Pb₃Sn₂SeTe₄ (No. 44), (010) surface plane, 12.6 Å thick by LDA → electron affinity χ 3.84 eV